Computed values

Formula, Space group, Case, measured, Method, Remark, Formation energy [eV]
ordered W₀.₅Mo₀.₅SeTe, P6̄m2, "neutral selenium monovacancy, 24-atom cell, from the pure elements", -, optB88-vdW, doubtful: it includes the strain energy of another functional's geometry, 3.67
Hf₂ZrNbN₄, Cmmm, "neutral interstitial carbon, 32-atom cell, from the pure elements", -, DFT (PBEsol), -, 6.92
Y₂Tl₅In, I4/mmm, "neutral thallium monovacancy (next to 2 In, 6 Tl and 4 Y), 32-atom cell, from the pure elements", -, PET-OMAD-S (machine-learned potential), -, 0.76
TiTaSi2, P-6m2, "neutral Ta vacancy, 36-atom cell, from the pure elements", -, DFT (PBE), doubtful: it includes the strain energy of another functional's geometry, 1.93
ordered Mg₂Hf₀.₅Ti₀.₅O₄, P222₁, "neutral oxygen monovacancy (site 1 of 4), 28-atom cell, from the pure elements", -, SevenNet-0+D3(BJ) (machine-learned potential), -, 7.37
Hf₂ZrCN₂, Imm2, "neutral nitrogen-on-carbon antisite, 30-atom cell, from the pure elements", -, PET-OMat-S (machine-learned potential), -, -1.45
willemite-II Si3N4, I-43d, "neutral Si vacancy, 28-atom cell, Si-rich", -, DFT (PBEsol), doubtful: it includes the strain energy of another functional's geometry, 10.54
CeCo2Si2, I4/mmm, "neutral Co-on-Ce antisite, 25-atom cell, from the pure elements", -, DFT (PBEsol), -, 3.63
TaSi₃C₄, Cm, "neutral carbon monovacancy (site 3 of 4), 24-atom cell, from the pure elements", -, r2SCAN meta-GGA, -, -1.10
BN, Cmc21, "neutral N vacancy, under -3% of biaxial strain in the (10-10) plane, 32-atom cell, N-rich", -, PET-OMat-S (machine-learned potential), -, 5.16
ordered In₀.₅Al₀.₅As₀.₅Sb₀.₅, R3m, "neutral indium monovacancy, 28-atom cell, from the pure elements", -, r2SCAN meta-GGA, doubtful: it includes the strain energy of another functional's geometry, 3.91
InGaO₃ II, -, "neutral indium-on-gallium antisite, 30-atom cell, from the pure elements", -, DFT (PBEsol), -, 1.20
ScAu₃, P6₃/mmc, "neutral scandium self-interstitial, 24-atom cell, Sc-rich", -, DFT (PBE), -, 1.04
WFe2B3, Amm2, "neutral B vacancy (site 2 of 4), 36-atom cell, from the pure elements", -, r2SCAN meta-GGA, doubtful: it includes the strain energy of another functional's geometry, 0.79
Al3S4, Fd-3m, "neutral S vacancy, 56-atom cell, Al-rich", -, r2SCAN meta-GGA, doubtful: it includes the strain energy of another functional's geometry, 0.08
RuMo3Si8, Cmmm, "neutral Mo vacancy (site 1 of 2), 24-atom cell, from the pure elements", -, MACE-MPA-0 (machine-learned potential), -, 1.85
Na₃Cu₅O₄, Cm, "neutral copper-on-sodium antisite (10-fold site), 24-atom cell, from the pure elements", -, RPBE, doubtful: it includes the strain energy of another functional's geometry, 1.22
GeSi7, P-43m, "neutral Si-on-Ge antisite, 32-atom cell, Ge-rich", -, MS2, doubtful: it includes the strain energy of another functional's geometry, -0.07
chalcopyrite MgSiP₂, -, "neutral silicon monovacancy, 32-atom cell, from the pure elements", -, PBEsol+D3, doubtful: it includes the strain energy of another functional's geometry, 4.03
ordered GaSe₀.₅S₀.₅, P3m1, "neutral selenium-on-sulfur antisite (site 2 of 4), 48-atom cell, from the pure elements", -, PBE+D3(BJ), -, 0.30
Sn₂Si₄C₅Ge, Pm, "neutral silicon monovacancy (site 4 of 4), 24-atom cell, from the pure elements", -, PET-OMat-S (machine-learned potential), -, 6.20
WMoSe3Te, P3m1, "neutral Se-on-Te antisite (next to 3 W), 36-atom cell, from the pure elements", -, rSCAN, doubtful: it includes the strain energy of another functional's geometry, -1.01
ordered Al₀.₇₅Ga₀.₂₅N, Pm3̄m, "neutral interstitial hydrogen, 32-atom cell, from the pure elements", -, revPBE, doubtful: it includes the strain energy of another functional's geometry, 4.54
ordered Hg₀.₆Zn₀.₄Se₀.₂Te₀.₈, Cm, "neutral tellurium monovacancy (site 4 of 4), 30-atom cell, from the pure elements", -, DFT (PBE), doubtful: it includes the strain energy of another functional's geometry, 1.04
Ge, Ia-3, "neutral Ge vacancy, 32-atom cell, from the pure elements", Ge (Fd-3m): vacancy formation energy = 2.01 eV, DFT (PBE), doubtful: it includes the strain energy of another functional's geometry, 0.48
Li₂AgAl₃O₆, C2/m, "neutral oxygen monovacancy (site 3 of 3), 36-atom cell, from the pure elements", -, SevenNet-l3i5 (machine-learned potential), -, 7.24
TaWS4, P-6m2, "neutral F interstitial, 24-atom cell, from the pure elements", -, PET-MAD-S 1.6 (machine-learned potential), doubtful: it includes the strain energy of another functional's geometry, -0.27
MoVS₃Se, P3m1, "neutral sulfur monovacancy (site 3 of 3), 24-atom cell, from the pure elements", -, PBE+D3(BJ), -, 3.35
BP, Imm2, "neutral phosphorus monovacancy, under -1.2% of biaxial strain in the (110) plane, 32-atom cell, P-rich", -, PET-OMat-S (machine-learned potential), -, 5.54
ZrTa₃C₄, Pm3̄m, "neutral carbon monovacancy (next to 6 Ta), 32-atom cell, from the pure elements", -, AM05, doubtful: it includes the strain energy of another functional's geometry, 0.13
ordered Sn₀.₇₅Si₁.₂₅GeC, P3m1, "neutral germanium monovacancy (site 4 of 4), 48-atom cell, from the pure elements", -, PET-OMat-S (machine-learned potential), -, -1.49
CoNi₃Si₈, Cmmm, "neutral silicon monovacancy (next to 4 Ni), 24-atom cell, from the pure elements", -, DFT (PBEsol), doubtful: it includes the strain energy of another functional's geometry, 1.75